- Zr3CP (R3c): DFT-PBEsol (remark: doubtful: it includes the strain energy of another functional's geometry) formation energy -0.86 eV/atom
- TiSiGe (Fdd2, #43): DFT-r2SCAN density of states within about 0.2 eV of the Fermi level 0.332 states/eV per atom
- CoAgSiGe (Pmc21, #26): PET-OMat-S (machine-learned potential) volume 15.2 Å³/atom
- WSeTe (P63mc, #186): rVV10 lattice constant a 3.472 Å, lattice constant c 13.69 Å
- SnPtS4, sheet: PBE0@PBE electron affinity 4.28 eV
- SrCdZnAs2 (P3m1, #156): PET-OMAD-S (machine-learned potential) formation energy -0.61 eV/atom
- KInS2 (I-42d, #122): DFT-PBE hole mass (harmonic mean over directions) 0.747 m_e
- SnPt2S3Se3, neutral Se vacancy (site 3 of 3) in a sheet, 27-atom cell, from the pure elements: DFT-r2SCAN formation energy 2.09 eV
- HfO2 (P21212, #18), (010)-oriented surface, 7.7 Å thick film: DFT-PBEsol mean distance to the nearest neighbour 1.997 Å, distance between the film's outermost nuclei 6.966 Å, shortest distance between two atoms 1.918 Å
- LaAlO3 (I4/mcm, #140), (100)-oriented surface, 5.4 Å thick film: PBE+D3(BJ) ionization energy 5.66 eV
- GeSi2C2Sn (P3m1, #156), point defect N(C) (next to 1 Si), with 12.5% nitrogen: DFT-PBE lattice constant a 3.521 Å, lattice constant c 8.815 Å, mean distance from the doped site to its nearest neighbour 1.809 Å, change in volume per atom -0.160 %
- In2AlNSb2 (P3m1), (11-20) surface, 4.1 Å film: optB88-vdW electron affinity 3.56 eV